DFT results

In the lab, BaO (cubic, Fm-3m) shows a band gap of 3.8 eV (300 K). Within HSE06, NiAs-type BaO (space group P63/mmc) is found to have a computed bandgap energy of 3.83 eV. KHClI (space group Pm, No. 6) was studied in HSE06, where its computed bandgap energy equals 4.88 eV. Measurements on HfO2 (phase not stated) find a static permittivity of 25 (298 K). Within r2SCAN, HfO2 (space group P42/nmc, No. 137) (remark: doubtful: two programs disagree under PBEsol) is found to have a static dielectric constant κ of 120.6. AgAuK2S2 (space group C2/m, No. 12) was studied in PBEsol, where its CBM effective mass equals 0.36 m_e.